Simulation summary

According to ωB97M-V//r2SCAN+rVV10, the reaction Mo(CO)6 → MoC6O6(NH2)* (in which the surface's Si-N bond parts, with what it took from the surface in brackets) at a full inhibitor layer of HCOOH (bound by HCOOH + NH2* → CHO2* + NH3; 4.3 per nm²), less one molecule per cell, on amorphous Si3N4 with 4.3 NH2 and 4.3 NH per 100 Å² of surface (lateral cell area: 1.16 nm²) (remark: not checked against measurements; an unconfirmed saddle; its edge-sharing tetrahedra may be unusually reactive; one patch of a glass that a learned potential made; the slab has a lower form) has a ΔETS (vs. separated reactants) of 0.88 eV, an activation barrier relative to the adsorbed state of 1.60 eV and a ΔETS, inhibited minus uninhibited surface, each at its best site of -0.28 eV.

According to rev-vdW-DF2//r2SCAN+rVV10, the reaction [C2H2O2]H* + RuO4 → [C2H2O2]ORuO2(OH)* at a full inhibitor layer of acetic acid (bound by AcOH + OH* → C2H3O2* + H2O; 0.7 per nm²) on methylated amorphous SiO2 (a model of SiOCH), with 2.8 Si-CH3 and 1.4 OH per nm² (1.45 nm² cell) (remark: not checked against measurements; one patch of a glass that a learned potential made; the slab may have a lower form) has a ΔETS (vs. separated reactants) of 0.88 eV, an activation barrier relative to the adsorbed state of 1.34 eV and a reaction energy to the adsorbed products, relative to the separated reactants of -0.57 eV.

At the ωB97M-V//r2SCAN+rVV10 level, the reaction [C5H7O2]* + Mo(NtBu)2(NMe2)2 → NMe2* + [C5H7O2]Mo(NtBu)2(NMe2)* (Mo(NtBu)2(NMe2)2 = bis(tert-butylimido)bis(dimethylamido)molybdenum) at a full inhibitor layer of acetylacetone (enol) (bound by Hacac + OH* → C5H7O2* + H2O; 3.6 per nm²), less one molecule per cell, on amorphous Al2O3 film surface with an areal OH density of 7.2/nm² (lateral cell area: 1.11 nm²) (remark: not checked against measurements; a lower path may exist; one patch of a glass that a learned potential made; the slab has a lower form) shows a ΔETS (vs. separated reactants) of 1.33 eV.

According to optB88-vdW//r2SCAN+rVV10, the reaction Hf(OiPr)4 → C12H27HfO4* + H* (by C-H scission; Hf(OiPr)4 = tetraisopropoxohafnium) at a full inhibitor layer of (dimethylamino)trimethylsilane (bound by SiMe3(NMe2) → SiC5H14N* + ½ H2; 2.0 per nm²) on pristine W(110) (lateral cell area: 1.48 nm²) (remark: not checked against measurements; an unconfirmed saddle; the inhibitors move aside, over an unknown barrier) has a ΔETS (vs. separated reactants) of 0.35 eV, an activation barrier relative to the adsorbed state of 1.44 eV and a ΔETS, inhibited minus uninhibited surface, each at its best site of 3.22 eV.

At the r2SCAN+rVV10 level, the reaction Ru(dmbd)(CO)3 → C9H9O3Ru* + H* (by C-H scission; Ru(dmbd)(CO)3 = tricarbonyl(2,3-dimethylbutadiene)ruthenium) at a full inhibitor layer of ethanol (bound by EtOH → C2H5O* + ½ H2; 5.7 per nm²) on bare Ru(0001) (1.57 nm² cell) (remark: not checked against measurements; an unconfirmed saddle; the inhibitors move aside, over an unknown barrier) shows a ΔETS (vs. separated reactants) of 1.42 eV, an activation barrier relative to the adsorbed state of 1.90 eV and a ΔETS, inhibited minus uninhibited surface, each at its best site of 5.27 eV.

According to r2SCAN+rVV10, the reaction MoO2Cl2 → MoO2Cl* + Cl* at a full inhibitor layer of aniline (bound by aniline + OH* → C6H6N* + H2O; 4.2 per nm²) on amorphous HfO2 film surface with an areal OH density of 6.7/nm² (lateral cell area: 1.19 nm²) (remark: not checked against measurements; an unconfirmed saddle; one patch of a glass that a learned potential made) has a ΔETS (vs. separated reactants) of 0.77 eV, an activation barrier relative to the adsorbed state of 1.28 eV and a ΔETS, inhibited minus uninhibited surface, each at its best site of 2.51 eV.